{"compound": "GaAl2N3", "space_group": "Immm", "method": "DFT-PBE", "d_max from Ga to its first coordination shell [Å]": 2.111}
{"compound": "Ga3AlAs4", "space_group": "Cm", "system": "-4.5% biaxial strain in the (010) plane", "method": "DFT (LDA)", "d_max from Ga to its first coordination shell [Å]": 2.423, "strain along the (010) plane normal [%]": 3.763}
{"compound": "GaTlPAs", "space_group": "#25", "method": "DFT-PBEsol", "d_max from Ga to its first coordination shell [Å]": 2.467}
{"compound": "GaIn₂Te₂S₂", "space_group": "#6", "system": "+2% axial strain in the [100] direction", "method": "PBE+D3(BJ)", "d_max from Ga to its first coordination shell [Å]": 3.126, "mean transverse strain ε_trans [%]": -0.522}
{"compound": "Al₂Ga₂N₃P", "space_group": "#8", "system": "+2.4% axial strain in the [010] direction", "method": "DFT-PBE", "d_max from Ga to its first coordination shell [Å]": 2.234, "mean transverse strain ε_trans [%]": -0.600}
{"compound": "Al₃Ga₂InAs₆", "space_group": "#8", "system": "(001) in-plane biaxial strain of -1.5%", "method": "DFT-PBEsol", "d_max from Ga to its first coordination shell [Å]": 2.486, "strain along the (001) plane normal [%]": 0.844}
{"compound": "Ga₆AlScO₁₂", "space_group": "#1", "system": "(001) in-plane biaxial strain of -0.75%", "method": "DFT-PBE", "d_max from Ga to its first coordination shell [Å]": 2.246, "strain along the (001) plane normal [%]": 0.590}
{"compound": "GaFe₂P", "space_group": "#4", "system": "(001) in-plane biaxial strain of +4.5%", "method": "DFT-PBEsol", "d_max from Ga to its first coordination shell [Å]": 2.926, "strain along the (001) plane normal [%]": -3.597}
{"compound": "Ga₃InO₆", "space_group": "#8", "system": "(010) in-plane biaxial strain of +3%", "method": "DFT-PBE", "d_max from Ga to its first coordination shell [Å]": 2.210, "strain along the (010) plane normal [%]": -1.589}
{"compound": "GaCuMg₄O₆", "space_group": "#10", "system": "external pressure of 4 GPa", "method": "DFT-PBEsol", "d_max from Ga to its first coordination shell [Å]": 1.902, "relative volume change [%]": -2.702}
{"compound": "Ga₅P₂As₃", "space_group": "#44", "system": "+1% axial strain in the [010] direction", "method": "DFT-PBEsol", "d_max from Ga to its first coordination shell [Å]": 2.459, "mean transverse strain ε_trans [%]": -0.235}
{"compound": "GaZn₃Ni₃Sb", "space_group": "#38", "system": "external pressure of 12 GPa", "method": "DFT-PBEsol", "d_max from Ga to its first coordination shell [Å]": 2.739, "relative volume change [%]": -7.456}
{"compound": "GaInPSb", "space_group": "#6", "system": "(001) in-plane biaxial strain of -0.75%", "method": "DFT-PBE", "d_max from Ga to its first coordination shell [Å]": 2.682, "strain along the (001) plane normal [%]": 0.527}
{"compound": "Ga2AlB2N5", "space_group": "Imm2", "system": "-3.6% biaxial strain in the (001) plane", "method": "rVV10", "d_max from Ga to its first coordination shell [Å]": 1.927, "strain along the (001) plane normal [%]": 2.531}
{"compound": "Al₅Ga₂As₇", "space_group": "#5", "system": "(100) in-plane biaxial strain of -1.5%", "method": "DFT-PBEsol", "d_max from Ga to its first coordination shell [Å]": 2.458, "strain along the (100) plane normal [%]": 1.374}
{"compound": "Al₃Ga₅N₈", "space_group": "#8", "system": "+1% axial strain in the [001] direction", "method": "DFT-PBEsol", "d_max from Ga to its first coordination shell [Å]": 1.968, "mean transverse strain ε_trans [%]": -0.278}
{"compound": "Al₄GaP₅", "space_group": "#44", "system": "-0.5% axial strain in the [010] direction", "method": "DFT (r2SCAN)", "d_max from Ga to its first coordination shell [Å]": 2.369}
{"compound": "GaCo₄Ge₃", "space_group": "#26", "system": "external pressure of 3 GPa", "method": "DFT-PBE", "d_max from Ga to its first coordination shell [Å]": 2.945, "relative volume change [%]": -1.980}
{"compound": "Ga₂Ni₃Sb₂", "space_group": "#12", "system": "-1.5% axial strain in the [100] direction", "method": "DFT-PBE", "d_max from Ga to its first coordination shell [Å]": 2.494, "mean transverse strain ε_trans [%]": 0.386}
{"compound": "GaAlIn₂N₄", "space_group": "#8", "system": "(100) in-plane biaxial strain of -1%", "method": "DFT-PBEsol", "d_max from Ga to its first coordination shell [Å]": 2.010, "strain along the (100) plane normal [%]": 0.665}
{"compound": "GaIn₂P₃", "space_group": "#44", "method": "DFT (r2SCAN)", "d_max from Ga to its first coordination shell [Å]": 2.410}
{"compound": "Al₄Ga₄N₅P₃", "space_group": "#6", "system": "-0.75% axial strain in the [001] direction", "method": "DFT-PBE", "d_max from Ga to its first coordination shell [Å]": 2.298, "mean transverse strain ε_trans [%]": 0.229}
{"compound": "AlGaP₂", "space_group": "#8", "system": "(010) in-plane biaxial strain of +1%", "method": "DFT-PBE", "d_max from Ga to its first coordination shell [Å]": 2.413, "strain along the (010) plane normal [%]": -0.545}
{"compound": "GaB₂N₂Sb", "space_group": "#8", "system": "external pressure of 8 GPa", "method": "rVV10", "d_max from Ga to its first coordination shell [Å]": 2.029, "relative volume change [%]": -24.34}
{"compound": "In3GaTe2Se2", "space_group": "F222", "system": "at 3 GPa", "method": "DFT (r2SCAN)", "d_max from Ga to its first coordination shell [Å]": 3.455, "relative volume change [%]": -9.601}
{"compound": "Ga₃InN₄", "space_group": "#6", "system": "+2% axial strain in the [010] direction", "method": "DFT-PBE", "d_max from Ga to its first coordination shell [Å]": 2.031, "mean transverse strain ε_trans [%]": -0.485}
{"compound": "Al₂GaInN₄", "space_group": "#8", "system": "+1.5% axial strain in the [001] direction", "method": "DFT-PBE", "d_max from Ga to its first coordination shell [Å]": 2.064, "mean transverse strain ε_trans [%]": -0.372}
{"compound": "Ga₂Ag₂SeS₃", "space_group": "#1", "system": "(001) in-plane biaxial strain of +1.2%", "method": "DFT-PBEsol", "d_max from Ga to its first coordination shell [Å]": 2.593, "strain along the (001) plane normal [%]": -0.915}
{"compound": "In3GaN4", "space_group": "C2/m", "system": "+1.6% biaxial strain in the (001) plane", "method": "DFT-PBEsol", "d_max from Ga to its first coordination shell [Å]": 2.329, "strain along the (001) plane normal [%]": -1.094}
{"compound": "Ga3AlSb4", "space_group": "Amm2", "system": "+1% uniaxial strain along [010]", "method": "DFT (LDA)", "d_max from Ga to its first coordination shell [Å]": 2.640, "mean transverse strain ε_trans [%]": -0.250}
{"compound": "In2GaTe2Se", "space_group": "Immm", "system": "+3% uniaxial strain along [010]", "method": "DFT (r2SCAN)", "d_max from Ga to its first coordination shell [Å]": 3.146, "mean transverse strain ε_trans [%]": -0.634}
{"compound": "GaInTe₂", "space_group": "#23", "system": "+1% axial strain in the [100] direction", "method": "DFT-PBE", "d_max from Ga to its first coordination shell [Å]": 3.641, "mean transverse strain ε_trans [%]": -0.258}